[HSE06] LiCe₂Cl₆ [P2₁/c]: calculated E_gap = 0.2 eV
[HSE06] NbSBr₃ [C2/c]: calculated E_gap = 1.8 eV